DFT results

Na2MgC2O6 (R-3), Si substituting for C, 1 in 8
functional: PET-OMat-S (machine-learned potential)
substitution energy: -2.02 eV

ferruccite (NaBF4) (Cmcm), (100) surface, 3.4 Å film
functional: r2SCAN
electron affinity: 0.99 eV

Zr₃Ti₂Sb₃ (P6₃/mcm), vanadium-for-Ti substitution, sublattice concentration 1/8
functional: MACE-MPA-0 (machine-learned potential)
substitution energy: 1.01 eV

Ir₄CuAl₅(110) slab (P4/mmm), film thickness 4.2 Å
functional: r2SCAN+SOC
work function: 4.99 eV

BaCuBSe₃(001) slab (C2/m), film thickness 7.1 Å
functional: SCAN+rVV10
ionization energy: 4.40 eV

MnAu₅Cu₂ (Pbam), neutral antisite Au on the Cu sublattice, relative to the pure elements, supercell of 32 atoms
functional: r2SCAN
formation energy: 0.05 eV

YAgSe2 (P-421m), (001) surface, 12.8 Å film
functional: HSEsol
electron affinity: 3.48 eV

cinnabar-type cadmium(II) telluride (P3₁21), Al-for-Cd substitution, sublattice concentration 1/12
functional: HSE06
remark: doubtful: it includes the strain energy of another functional's geometry
substitution energy: 1.19 eV

La6Au3Cd2Cu10Sn9 (C2), close pair
functional: r2SCAN
density of states within about 0.4 eV of the Fermi level: 0.411 states/eV per atom

CsLiPbSe₂(110) slab (C2/m), film thickness 8.6 Å
functional: PBEsol+D3
electron affinity: 1.97 eV

CaLaAl₂Si₂ (P3̄m1)
functional: r2SCAN
lattice constant a: 4.205 Å
lattice constant c: 8.907 Å

HfTa5Mo4 (P4/mmm), (110) surface, 6.8 Å film
functional: r2SCAN+rVV10
density of states within about 0.2 eV of the Fermi level: 0.969 states/eV per atom

InAu₂Sb(112̄0) slab (R3̄m), film thickness 4.2 Å
functional: r2SCAN
surface energy: 0.57 J/m2

PtNi₅Al₆ (P4/mmm), neutral Al vacancy (site 3 of 3), relative to the pure elements, supercell of 48 atoms
functional: HSE06
remark: doubtful: it includes the strain energy of another functional's geometry
formation energy: 2.94 eV

NiCu₃Ag₃Zn (Amm2)
functional: MACE-MPA-0 (machine-learned potential)
shear modulus (Hill average): 33.70 GPa
Young's modulus (Hill average): 91.28 GPa
highest zone-centre vibration of the computed cell: 198.4 cm⁻¹
energy of mixing from NiCu6Zn and NiAg6Zn in the P4/mmm structure: 61.16 meV/atom
Poisson's ratio (Hill average): 0.354
longitudinal speed of sound in a polycrystal: 4.033 km/s

LaCoNiP₂(100) slab (I4̄m2), film thickness 7.6 Å
functional: HSE12
net magnetic moment: 0.33 μB/atom

Fr₃HCl₂ (P3̄m1), Rb-for-Fr substitution (next to 3 Cl and 3 H), sublattice concentration 1/12
functional: PBEsol
substitution energy: -0.05 eV

Sr₂Pd₆Ga (C2/m)
functional: HSE06
formation energy: -0.74 eV/atom

Li₂BaCd₂Ge₂ (R3̄m), Pb-for-Ge substitution, sublattice concentration 1/8
functional: MS-B86bl
remark: doubtful: it includes the strain energy of another functional's geometry
substitution energy: 0.20 eV

AcCuTeO₆(112̄0) slab (P312), film thickness 10.4 Å
functional: BEEF-vdW
net magnetic moment: 0.11 μB/atom

Cs₂ZnP₂Se₆ (P1̄), As-for-Se substitution (site 1 of 6), sublattice concentration 1/24
functional: N12
remark: doubtful: it includes the strain energy of another functional's geometry
substitution energy: 1.58 eV

Y₆P₅As (C2/m)
functional: r2SCAN+SOC
calculated band gap: 0.00 eV

TlMnVCl6 (P312), (11-20) surface, 12.6 Å film
functional: HSE06
ionization energy: 7.55 eV

TaSe₂ (tantalum(IV) selenide) (R3̄m)
functional: r2SCAN+rVV10
density of states within about 0.2 eV of the Fermi level: 0.529 states/eV per atom
mean Fermi velocity: 5.073 10⁵ m/s

Y3Al2 (P4/mbm), neutral H interstitial, 30-atom cell, Al-rich
functional: PET-OMAD-S (machine-learned potential)
remark: doubtful: it relaxed to a cell whose proportions differ from the given one's by over 8%
formation energy: -1.17 eV

WTi₂O₆, slab cut parallel to the (101̄0) plane, thickness: approx. 13 Å, indexing: ordered cell, substitution: Mo for outermost Ti
functional: HSE06
net magnetic moment: 0.22 μB/atom

CaRh₆Ge₃Sb (P6̄m2), Si-for-Ge substitution, sublattice concentration 1/9
functional: r2SCAN
density of states within about 0.4 eV of the Fermi level: 0.372 states/eV per atom

GeSeS (Pc)
functional: TM
hole mass (harmonic mean over directions): 0.550 m_e

FeCo4PdPt5Cu (Pm)
functional: r2SCAN
net magnetic moment: 1.14 μB/atom

Y₄CuIn(010) slab (P2₁/m), film thickness 10.4 Å
functional: LDA
remark: doubtful: it includes the strain energy of another functional's geometry
surface energy: 1.39 J/m2

Y₅N (R3̄m)
functional: PET-OMAD-S (machine-learned potential)
bulk modulus: 49 GPa

TiSnS2Se2 (Cm), P substituting for S (site 3 of 3), 1 in 12
functional: r2SCAN
lattice constant a: 13.55 Å
lattice constant b: 7.193 Å
lattice constant c: 7.941 Å
mean distance from the doped site to its 3 nearest neighbours: 2.373 Å
change in volume per atom: 7.878 %